First-principles data

| crystal | symmetry | theory | result |
|---|---|---|---|
| CaCuLa2 | P4mm, no. 99 | DFT (PBEsol) | stiffness matrix element C13 19.89 GPa; stiffness matrix element C33 41.68 GPa; stiffness matrix element C44 21.76 GPa; Drude plasma energy ħω_p averaged over directions 3.510 eV; Drude ħω_p (ab-plane component) 3.665 eV; c-axis unscreened plasma energy 3.176 eV |
| HfMo3S5Te3 | P3m1 | HSE06+D3(BJ) | stiffness matrix element C13 16.02 GPa; stiffness matrix element C33 93.70 GPa; stiffness matrix element C44 27.19 GPa; largest local magnetic moment (spin contribution) 0.300 Bohr magnetons; isotropic Poisson ratio (VRH) 0.246 |